Q: What does WC give for tetragonal MnSe in I-4m2, no. 119 (-2.4% equibiaxial strain in (110))?
A: The maximum local spin moment is 3.884 Bohr magnetons, the total energy per atom referenced to zero strain is 3.221 meV per atom and the mean in-plane stress (negative in compression) is -0.827 GPa.